DFT results

crystal	system	theory	remark	vacuum level difference between the polar faces (positive minus negative) [eV]
freestanding (001)-oriented HfO2 thin film 8 cation layers thick, cut from the ferroelectric orthorhombic Pca2_1 phase	polar direction [001], H2O taken up on top and bottom (2 each per 26 Å² cell), faces identified by the polarization of the freshly cut slab	HSE06 on r2SCAN+rVV10 geometries	not checked against measurements; the film left that phase as it relaxed, and what it became depends on the search; sensitive to the arrangement of H	-0.46
a free-standing (111) film of 5 cation layers cut from polar orthorhombic (Pca21) Hf0.5Zr0.5O2	polar axis c, Hf and Zr in alternate planes, with 3 H2O taken up on each face per 45 Å² cell	r2SCAN on r2SCAN+rVV10 geometries	not checked against measurements; sensitive to the arrangement of H	-1.80
freestanding (001)-oriented ZrO2 thin film 6 cation layers thick, cut from the ferroelectric orthorhombic Pca2_1 phase	polar direction [001], H2O taken up on top and bottom (3 each per 27 Å² cell), faces identified by the polarization of the freshly cut slab	r2SCAN on r2SCAN+rVV10 geometries	not checked against measurements; the film left that phase as it relaxed, and what it became depends on the search; some molecules are loosely bound and turn easily; sensitive to the arrangement of H	0.84